First-principles data

| formula | system | functional | remark | adsorption energy of the unreacted molecule (negative = exothermic) [eV] | E(product) − E(separated reactants) [eV] |
|---|---|---|---|---|---|
| hydroxylated α-cristobalite SiO2(101) surface with a single-silanol density of 4.9 OH/nm² | etch step (*CH2)2(*O)SiF + H2O(g) → (*CH2)(*O)SiF(OH) + *CH3 (H2O breaking the Si-C back bond; CH2 in place of two of the site's O neighbours), surface area of 1.63 nm² per cell | RPBE//r²SCAN+rVV10 | not checked against measurements | -0.29 | 0.28 |